DFT results

scheelite-type BaWO4 (I41/a), Gd substituting for Ba, 25% Gd
functional: r²SCAN
net spin moment of the cell: 6 μB
largest spin moment on one atom: 6.904 μB

(001) C<sub>4</sub>Sc<sub>2</sub>Ta<sub>3</sub> surface (C2/m, no. 12), 6.9 Å thick film
functional: optB88-vdW
remark: doubtful: it includes the strain energy of another functional's geometry
surface energy: 1.9 J/m2

(001) GeSc surface (I4<sub>1</sub>/amd, no. 141), 10.0 Å thick film
functional: r²SCAN
density of states within about 0.2 eV of the Fermi level: 0.735 states/eV per atom

(100) Co<sub>2</sub>IrPt surface (P4/nmm, no. 129), 7.4 Å thick film
functional: r²SCAN
remark: doubtful
work function: 5.0 eV

Co<sub>6</sub>TaW<sub>3</sub> (P1, no. 1)
functional: r²SCAN
mean distance from W to its 8 nearest neighbours: 2.563 Å

CaLa<sub>4</sub>MgZn<sub>6</sub> (I4/mmm, no. 139)
functional: HSE
energy of formation: -0.3 eV/atom

(11-20) As<sub>4</sub>Ga<sub>4</sub>HgS surface (R3m, no. 160), 4.0 Å thick film
functional: HSE
remark: doubtful: the cells may differ in a second way, such as a distortion that only some of them made, so their differences needn't come from the stated change
theoretical smallest direct gap: 2.319 eV

CoF<sub>6</sub>Tl (R-3, no. 148)
functional: r2SCAN+rVV10
remark: doubtful: the run may have ended in a false, metastable or unconverged electronic or spin state
density of states within about 0.4 eV of the Fermi level: 0.335 states/eV per atom
spin polarisation near the Fermi level: -99.87 %
largest spin moment on one atom: 3.190 μB

AlGa<sub>6</sub>N<sub>3</sub>P<sub>4</sub> (R3m, no. 160), neutral N monovacancy (site 2 of 3), vs. pure elements, 56 atoms/cell
functional: r2SCAN+D4
remark: doubtful
defect formation energy: 2.9 eV

Rb2CuAuCl6 (I4/mmm), (100) surface, 14.0 Å film
functional: GGA-PBEsol
surface energy: 0.1 J/m2

PdSe<sub>4</sub>Sn, Pt atom occupying a Pd lattice site in a sheet, on 1 of 6 sublattice sites
functional: HSE
theoretical widest gap near the Fermi level: 1.199 eV
theoretical gap between filled and empty levels: 1.199 eV

Cs2PdI2Cl4 (I4/mmm), Sr substituting for Cs, 1 in 8
functional: r2SCAN+D3(BJ)
remark: doubtful: it includes the strain energy of another functional's geometry
substitution energy: -1.7 eV